Simulation summary

| compound | space group | case | theory | result |
|---|---|---|---|---|
| tetragonal HoPd5Si | P4/mmm | - | DFT-r2SCAN | calculated density 10.63 g/cm3; energy relative to competing phases -15 meV/atom; electronic density of states at the Fermi level N(E$_F$) 0.14 per eV per atom |
| Zn$_2$WO$_4$ | C2/c, monoclinic | - | r²SCAN+U (on a learned potential's structures, which DFT didn't relax again where its forces were small, with any size correction from that potential's own relaxations) | oxygen vacancy migration energy for three-dimensional diffusion 1.34 eV |
| Mn3Co2 | R-3m | (11-20) surface | DFT-r2SCAN | surface energy σ 2.19 J/m² |
| BaSe$_2$S (10-1) | P2$_1$, monoclinic | - | DFT-r2SCAN | surface energy σ 0.35 J/m² |
| Ba$_2$Ge$_2$Te$_5$ | Pna2$_1$, orthorhombic | - | r²SCAN+rVV10 | net magnetization 0.00 Bohr magnetons per atom |
| YSc$_4$O | Cmcm, orthorhombic | - | DFT-r2SCAN | calculated density 3.75 g/cm3; energy relative to competing phases 134 meV/atom; cohesive energy of the solid 4.79 eV per atom; electronic density of states at the Fermi level N(E$_F$) 0.89 per eV per atom |
| monoclinic AlNbO$_4$ (001) | - | - | DFT-r2SCAN | E$_{vac}$ − E$_{VBM}$ 7.15 eV |
| Sr15CaIn16O40 | P1 | - | r²SCANh | cell volume per atom 15.4 Å³ per atom |
| tetragonal Rb2US4 | I4/mmm | F_S center | r²SCAN+rVV10, against HSE06's band edges | position of the defect's donor level below E$_{CBM}$ 0.75 eV; acceptor ionization energy 1.30 eV; energy separation between the deepest defect level and the nearest band edge 0.62 eV |
| rocksalt KI | - | - | DFT-r2SCAN | net magnetization 0.00 Bohr magnetons per atom |
| CaLaCoNbO$_6$ | Pc, monoclinic | - | DFT-HSE06 | calculated smallest direct gap 3.90 eV; bandgap calculated with spin–orbit coupling (SOC) 3.77 eV |
| MgCdGe$_2$P$_4$ | I-4, tetragonal | - | DFT-r2SCAN | calculated smallest direct gap 1.78 eV |